When Ca on C's site in 4H-SiC in P63mc (4H polytype, hexagonal (h) C site, charge -1, 1 unpaired electron, Ca relaxed off the site, no free-carrier scattering, 1e20 defects/cm³) is calculated with r2SCAN + T-matrix and Boltzmann transport (remark: this method missed its lab check on dopants that give free carriers; the defect's scattering is probably a little low; leaves out scattering by the defect's spin or reorientation; rough, as an atom is too loosely held to be harmonic; its structure depends on the supercell's size), the average rate of phonon scattering by defects at 2 THz from bond-stiffness changes alone is 0.62 ns⁻¹, the average rate of phonon scattering by defects at 3 THz from bond-stiffness changes alone is 120 ns⁻¹, the average rate of phonon scattering by defects at 4 THz from bond-stiffness changes alone is 12 ns⁻¹, the average rate of phonon scattering by defects at 6 THz from bond-stiffness changes alone is 130 ns⁻¹, the average rate of phonon scattering by defects at 8 THz from bond-stiffness changes alone is 200 ns⁻¹ and the average rate of phonon scattering by defects at 12 THz from bond-stiffness changes alone is 170 ns⁻¹.

We ran PBEsol (partly with r2SCAN force constants) + T-matrix and Boltzmann transport on substitutional Ni (Ni(C)) in diamond (carbon) (charge -1, 3 unpaired electrons, no free-carrier scattering, 1e20 defects/cm³) (remark: the same calculation in r2SCAN missed its lab check on dopants that give free carriers; leaves out scattering by the defect's spin or reorientation; from a small supercell, whose images affect the defect strongly) and found that its average rate of phonon scattering by defects at 4 THz from bond-stiffness changes alone is 0.16 ns⁻¹, its average rate of phonon scattering by defects at 6 THz from bond-stiffness changes alone is 0.87 ns⁻¹, its average rate of phonon scattering by defects at 8 THz from bond-stiffness changes alone is 3.2 ns⁻¹, its average rate of phonon scattering by defects at 12 THz from bond-stiffness changes alone is 47 ns⁻¹, its average rate of phonon scattering by defects at 16 THz from bond-stiffness changes alone is 160 ns⁻¹ and its average rate of phonon scattering by defects at 24 THz from bond-stiffness changes alone is 84 ns⁻¹.

When H on O's site in MgO in Fm-3m (charge +1, no free-carrier scattering, 1e20 defects/cm³) is calculated with PBEsol (partly with r2SCAN force constants) + T-matrix and Boltzmann transport (remark: the same calculation in r2SCAN missed its lab check on dopants that give free carriers; the defect's scattering is probably a little low), the average rate of phonon scattering by defects at 2 THz from bond-stiffness changes alone is 0.37 ns⁻¹, the average rate of phonon scattering by defects at 3 THz from bond-stiffness changes alone is 1.8 ns⁻¹, the average rate of phonon scattering by defects at 4 THz from bond-stiffness changes alone is 4.8 ns⁻¹, the average rate of phonon scattering by defects at 6 THz from bond-stiffness changes alone is 69 ns⁻¹, the average rate of phonon scattering by defects at 8 THz from bond-stiffness changes alone is 49 ns⁻¹ and the average rate of phonon scattering by defects at 12 THz from bond-stiffness changes alone is 100 ns⁻¹.

We ran PBEsol (partly with r2SCAN force constants) + T-matrix and Boltzmann transport on Si replacing Al (Si(Al)) in cubic aluminum phosphide (charge +1, no free-carrier scattering, 1e20 defects/cm³) (remark: the same calculation in r2SCAN missed its lab check on dopants that give free carriers; the defect's scattering is probably a little low) and found that its average rate of phonon scattering by defects at 1 THz from bond-stiffness changes alone is 0.016 ns⁻¹, its average rate of phonon scattering by defects at 1.5 THz from bond-stiffness changes alone is 0.092 ns⁻¹, its average rate of phonon scattering by defects at 2 THz from bond-stiffness changes alone is 0.38 ns⁻¹, its average rate of phonon scattering by defects at 3 THz from bond-stiffness changes alone is 6.4 ns⁻¹, its average rate of phonon scattering by defects at 4 THz from bond-stiffness changes alone is 28 ns⁻¹ and its average rate of phonon scattering by defects at 6 THz from bond-stiffness changes alone is 66 ns⁻¹.

We ran HSE06 (partly with r2SCAN force constants) + T-matrix and Boltzmann transport on In on Al's site in wurtzite AlN in P63mc (neutral, 1e20 defects/cm³) (remark: the same calculation in r2SCAN missed its lab check) and found that its average rate of phonon scattering by defects at 2 THz from bond-stiffness changes alone is 0.071 ns⁻¹, its average rate of phonon scattering by defects at 3 THz from bond-stiffness changes alone is 0.45 ns⁻¹, its average rate of phonon scattering by defects at 4 THz from bond-stiffness changes alone is 2.0 ns⁻¹, its average rate of phonon scattering by defects at 6 THz from bond-stiffness changes alone is 34 ns⁻¹, its average rate of phonon scattering by defects at 8 THz from bond-stiffness changes alone is 57 ns⁻¹ and its average rate of phonon scattering by defects at 12 THz from bond-stiffness changes alone is 19 ns⁻¹.

When Cu in an interstitial position (Cuᵢ) in zincblende gallium arsenide in F4̄3m (charge +1, no free-carrier scattering, 1e20 defects/cm³) is calculated with PBEsol (partly with r2SCAN force constants) + T-matrix and Boltzmann transport (remark: the same calculation in r2SCAN missed its lab check on dopants that give free carriers; the defect's scattering is probably a little low; rough, as an atom is too loosely held to be harmonic; rough, as it relaxed to another structure than r2SCAN's; that move may be an artifact of one k-point), the average rate of phonon scattering by defects at 0.5 THz from bond-stiffness changes alone is 0.078 ns⁻¹, the average rate of phonon scattering by defects at 1 THz from bond-stiffness changes alone is 3.0 ns⁻¹, the average rate of phonon scattering by defects at 1.5 THz from bond-stiffness changes alone is 140 ns⁻¹, the average rate of phonon scattering by defects at 2 THz from bond-stiffness changes alone is 69 ns⁻¹, the average rate of phonon scattering by defects at 3 THz from bond-stiffness changes alone is 30 ns⁻¹ and the average rate of phonon scattering by defects at 4 THz from bond-stiffness changes alone is 25 ns⁻¹.

We ran PBEsol (partly with r2SCAN force constants) + T-matrix and Boltzmann transport on Se replacing N (Se(N)) in β-silicon nitride (2c (on the threefold axis) N site, charge +1, no free-carrier scattering, 1e20 defects/cm³) (remark: the same calculation in r2SCAN missed its lab check on dopants that give free carriers; the defect's scattering is probably a little low; this method makes the pure crystal's conductivity far too high) and found that its average rate of phonon scattering by defects at 2 THz from bond-stiffness changes alone is 0.32 ns⁻¹, its average rate of phonon scattering by defects at 3 THz from bond-stiffness changes alone is 2.9 ns⁻¹, its average rate of phonon scattering by defects at 4 THz from bond-stiffness changes alone is 6.5 ns⁻¹, its average rate of phonon scattering by defects at 6 THz from bond-stiffness changes alone is 130 ns⁻¹, its average rate of phonon scattering by defects at 8 THz from bond-stiffness changes alone is 110 ns⁻¹ and its average rate of phonon scattering by defects at 12 THz from bond-stiffness changes alone is 97 ns⁻¹.

We ran HSE06 (partly with r2SCAN force constants) + T-matrix and Boltzmann transport on Al replacing Zn (Al(Zn)) in wurtzite zinc oxide in P6₃mc (charge +1, no free-carrier scattering, 1e20 defects/cm³) (remark: the same calculation in r2SCAN missed its lab check on dopants that give free carriers; the defect's scattering is probably a little low) and found that its average rate of phonon scattering by defects at 1.5 THz from bond-stiffness changes alone is 0.69 ns⁻¹, its average rate of phonon scattering by defects at 2 THz from bond-stiffness changes alone is 1.9 ns⁻¹, its average rate of phonon scattering by defects at 3 THz from bond-stiffness changes alone is 11 ns⁻¹ and its average rate of phonon scattering by defects at 4 THz from bond-stiffness changes alone is 26 ns⁻¹.

We ran HSE06 (partly with r2SCAN force constants) + T-matrix and Boltzmann transport on Cu in an interstitial position (Cuᵢ) in β-gallium oxide in C2/m (charge +1, no free-carrier scattering, 1e20 defects/cm³) (remark: the same calculation in r2SCAN missed its lab check on dopants that give free carriers; the defect's scattering is probably a little low) and found that its average rate of phonon scattering by defects at 1.5 THz from bond-stiffness changes alone is 1.5 ns⁻¹, its average rate of phonon scattering by defects at 2 THz from bond-stiffness changes alone is 5.8 ns⁻¹, its average rate of phonon scattering by defects at 3 THz from bond-stiffness changes alone is 66 ns⁻¹, its average rate of phonon scattering by defects at 4 THz from bond-stiffness changes alone is 73 ns⁻¹ and its average rate of phonon scattering by defects at 6 THz from bond-stiffness changes alone is 84 ns⁻¹.

When Re replacing Si (Re(Si)) in zincblende Ge₀.₅Si₀.₅ (ordered model, charge -1, no free-carrier scattering, 1e20 defects/cm³) is calculated with r2SCAN + T-matrix and Boltzmann transport (remark: this method missed its lab check on dopants that give free carriers; the real, disordered material conducts heat much less well), the average rate of phonon scattering by defects at 0.5 THz from bond-stiffness changes alone is 0.0053 ns⁻¹, the average rate of phonon scattering by defects at 1 THz from bond-stiffness changes alone is 0.088 ns⁻¹, the average rate of phonon scattering by defects at 1.5 THz from bond-stiffness changes alone is 0.53 ns⁻¹, the average rate of phonon scattering by defects at 2 THz from bond-stiffness changes alone is 2.6 ns⁻¹, the average rate of phonon scattering by defects at 3 THz from bond-stiffness changes alone is 49 ns⁻¹ and the average rate of phonon scattering by defects at 4 THz from bond-stiffness changes alone is 31 ns⁻¹.

When Al in an interstitial position (Alᵢ) in diamond cubic silicon (charge +1, no free-carrier scattering, 1e20 defects/cm³) is calculated with HSE06 (partly with r2SCAN force constants) + T-matrix and Boltzmann transport (remark: the same calculation in r2SCAN missed its lab check on dopants that give free carriers; from a small supercell, whose images affect the defect strongly), the average rate of phonon scattering by defects at 1 THz from bond-stiffness changes alone is 0.015 ns⁻¹, the average rate of phonon scattering by defects at 1.5 THz from bond-stiffness changes alone is 0.082 ns⁻¹, the average rate of phonon scattering by defects at 2 THz from bond-stiffness changes alone is 0.31 ns⁻¹, the average rate of phonon scattering by defects at 3 THz from bond-stiffness changes alone is 4.1 ns⁻¹, the average rate of phonon scattering by defects at 4 THz from bond-stiffness changes alone is 37 ns⁻¹ and the average rate of phonon scattering by defects at 6 THz from bond-stiffness changes alone is 47 ns⁻¹.